{"compound": "Ti2N", "space_group": "P42/mnm", "system": "migration of the Nb interstitial", "method": "r2SCAN", "Nb magnetic moment in the lowest-energy configuration [Bohr magnetons]": 0, "relaxation volume in the lowest-energy state [Å³]": 13.7, "nearest niobium-nitrogen separation in the lowest-energy state [angstrom]": 2.10}